Simulation summary

S substituting for Cl (site 2 of 2) in Na2CaPbCl6 (space group R3) (1 in 18) was studied in HSE06 hybrid DFT, where its computed widest gap near the Fermi level equals 3.034 eV, its computed gap between filled and empty levels equals 1.848 eV, its net spin moment of the cell equals 1 μB and its largest spin moment on one atom equals 0.782 μB.
Zn substituting for Cd in MgCdSeTe (space group R3m) (12.5% Zn) was studied in DFT (PBEsol), where its computed widest gap near the Fermi level equals 0.989 eV and its computed gap between filled and empty levels equals 0.989 eV.